{"formula": "palladium gallium silicide (Pd2GaSi)", "sg": "#4", "case": "(20-1) slab", "xc": "r2SCAN", "surface energy [J m-2]": 0.9}
{"formula": "LiMg3IrPtGa2", "sg": "#164", "case": "(0001) slab", "xc": "r²SCAN+rVV10", "surface energy [J m-2]": 0.7}
{"formula": "titanium tungsten boride (TiW2B4)", "sg": "#51", "case": "(112) slab", "xc": "r2SCAN", "surface energy [J m-2]": 2.6}
{"formula": "BaCu3O4", "sg": "Cmmm", "xc": "r²SCAN+U+rVV10", "maximum local moment m_max [μ_B]": 0.62, "magnetisation μ_0M [T]": 0.00}
{"formula": "MgZnTeSe", "sg": "#156", "xc": "HSE06", "magnetization M [μ_B/atom]": 0.0}
{"formula": "nickel zirconium telluride (NiZr2Te2)", "sg": "#166", "xc": "r2SCAN", "bulk elastic modulus [GPa]": 35}
{"formula": "Pb3As2S8", "sg": "#167", "case": "(11-20) slab", "xc": "r2SCAN", "surface energy [J m-2]": 0.2}
{"formula": "Ir2Sn3", "sg": "P63/mmc", "case": "(0001) surface", "xc": "learned potential, on a structure that it relaxed and DFT didn't", "CO adsorption energy from a machine learning potential (structure relaxed with that potential, not DFT) [eV]": -1.13}